Computed values

r2SCAN meta-GGA gives Ga2Sn4BiAs in Aem2, orthorhombic (+3.6% (001) biaxial strain) a longest distance from Ga to its first shell of neighbours of 2.727 Å and a strain normal to the (001) plane of -3.649 %.